First-principles data

amorphous SiO2 with 4.1 OH per nm², C atom (in C2H6Al; bonded to 3 H and Al; one of 2 alike) of reacted AlMe3 (split into C2H6Al (on O) and CH3 (on Si)), coverage 0.69 per nm² by r2SCAN on r2SCAN+rVV10 geometries (remark: one small patch, and a learned potential made the glass; the surface is metastable, as it has a lower form; other products may be lower) -> Bader charge on C in the ground state -0.62 e, Bader charge on C in the core-hole state, including the charge of the hole -1.35 e, Bader electron gain ΔN of the adsorbate in response to core ionization (overestimates the transferred charge) 0.09